Simulation summary

| Formula | Space group | Method | Remark | Formation energy from the elements [eV/atom] | measured |
|---|---|---|---|---|---|
| rhombohedral TiYSc2O6 | R32 | r²SCAN | - | -3.47 | - |
| trigonal ScIn2Ga3N6 | P31m | LDA | doubtful: it includes the strain energy of another functional's geometry | -0.74 | - |
| orthorhombic RuNbO4 | Cmmm | PBEsol | - | -1.89 | - |
| trigonal GST | - | r²SCAN | doubtful: it includes the strain energy of another functional's geometry | -0.06 | formation enthalpy = -96.16 kJ/mol, or -0.1107 eV/atom (layered tetradymite-like, 298 K, silver-saturated, extrapolated from 455-505 K, EMF of galvanic cells) |
| orthorhombic KBiRu2O6 | Imm2 | PBEsol | doubtful | -1.17 | - |
| tetragonal RuPdNiSi6 | I4mm | PBE | - | -0.31 | - |
| BaSmMnO4 | Aem2 | PBE+U | - | -2.95 | - |
| rhombohedral LaNi3B4O12 | R32 | PBEsol | - | -1.94 | - |
| orthorhombic Cd2SnZnO4 | Pmm2 | LDA | - | -1.24 | - |
| monoclinic Ag3Cu3Sn2 | Pm | PBE | - | 0.05 | - |
| tetragonal Pb2ZrSnO6 | P4/mmm | PBEsol | - | -2.00 | - |
| In4NPAs2 | I-4 | r²SCAN | - | -0.25 | - |
| tetragonal Co2Ir | I4/mmm | MACE-MPA-0 (machine-learned potential) | not the ground state | 0.07 | - |
| SbVC2 | P63mc | LDA | - | 0.86 | - |
| CuVTeSe | Pmm2 | PBEsol | - | -0.13 | - |
| SnZnO2 | P4mm | MACE-MPA-0+D3(BJ) (machine-learned potential) | - | -1.26 | - |